Simulation summary

According to SCAN+rVV10, the CsLiMgS2 (100) surface (space group I-4m2) (8.3 Å thick film) (remark: doubtful: it includes the strain energy of another functional's geometry) has a surface formation energy of 0.59 J/m2.
At the r²SCAN level, the Np2Ni2In (100) surface (space group P4/mbm) (7.0 Å thick film) (remark: not the ground state; doubtful: it includes the strain energy of another functional's geometry) shows a surface formation energy of 1.40 J/m2.
At the PET-OMAD-S (machine-learned potential) level, the YAuCuSi2 (100) surface (space group I-4m2) (10.1 Å thick film) shows a surface formation energy of 1.44 J/m2.
According to HSE, the (110) surface of MgYPt2 (space group Fm-3m) (7.0 Å film) (remark: doubtful: it includes the strain energy of another functional's geometry) has a surface formation energy of 1.05 J/m2.
At the SevenNet-l3i5 (machine-learned potential) level, the BaSrPtGe (11-20) surface (space group R3m) (4.4 Å thick film) shows a surface formation energy of 0.43 J/m2.
According to GGA-PBEsol, the HfTi2SiC4 (11-20) surface (space group P3m1) (5.0 Å thick film) has a surface formation energy of 2.05 J/m2.
At the GGA-PBEsol level, the MnNi3 (100) surface (space group I4/mmm) (3.5 Å thick film) (remark: not the ground state) shows a surface formation energy of 2.45 J/m2.
According to HSE, the (11-20) face of cadmium sulfide (CdS) (space group R3m) (6.2 Å thick film) has a surface formation energy of 0.42 J/m2.
According to r2SCAN+rVV10, the Mn4GeS8 (001) surface (space group F-43m) (9.3 Å thick film) (remark: doubtful: it includes the strain energy of another functional's geometry) has a surface formation energy of 0.34 J/m2.
According to r2SCAN+SOC, the IrZnGa (10-10) surface (space group P-62m) (20.5 Å thick film) (remark: doubtful: it includes the strain energy of another functional's geometry) has a surface formation energy of 1.50 J/m2.
According to r2SCAN+SOC, the MoAl (100) surface (space group P4/nmm) (8.0 Å thick film) has a surface formation energy of 2.73 J/m2.
According to r2SCAN+SOC, the (100) surface of SrRhGa3 (space group I4mm) (8.7 Å film) (remark: doubtful: it includes the strain energy of another functional's geometry) has a surface formation energy of 0.96 J/m2.
According to vdW-DF2, the Ta2AlO6 (001) surface (space group P42/mnm) (8.9 Å thick film) (remark: doubtful: it includes the strain energy of another functional's geometry) has a surface formation energy of 2.07 J/m2.
At the r²SCAN level, the VNi (110) surface (space group P4/nmm) (10.4 Å thick film) shows a surface formation energy of 2.53 J/m2.
According to r²SCAN, the beta-RbCuC2 (110) surface (6.3 Å thick film) has a surface formation energy of 0.17 J/m2.
According to GGA-PBEsol, the Ba3LaS4 (010) surface (space group P2/c) (8.7 Å thick film) has a surface formation energy of 0.68 J/m2.
According to GGA-PBEsol, the TiMoAlC (11-20) surface (space group P63mc) (4.5 Å thick film) has a surface formation energy of 2.80 J/m2.
According to r²SCAN, the (110) face of gallium arsenate (GaAsO4) (space group C2221) (10.0 Å thick film) has a surface formation energy of 0.79 J/m2.
At the MEAM (force field) level, the CoCu2 (110) surface (space group P2/m) (8.5 Å thick film) shows a surface formation energy of 1.54 J/m2.
According to GGA-PBEsol, the TiCoNi4Al4 (010) surface (space group Cm) (4.1 Å thick film) has a surface formation energy of 1.95 J/m2.
According to r2SCAN+rVV10+SOC, the LaRuZn (10-10) surface (space group P-62m) (12.0 Å thick film) has a surface formation energy of 1.34 J/m2.
At the GGA-PBEsol level, the NaLi2Sb (110) surface (space group Fm-3m) (12.0 Å thick film) shows a surface formation energy of 0.56 J/m2.
At the r²SCAN level, the MgHg2ZnTe4 (11-20) surface (space group R3m) (6.8 Å thick film) shows a surface formation energy of 0.24 J/m2.
According to HISS, the (110) surface of CuZnBi (space group F-43m) (6.6 Å film) (remark: doubtful: it includes the strain energy of another functional's geometry) has a surface formation energy of 0.53 J/m2.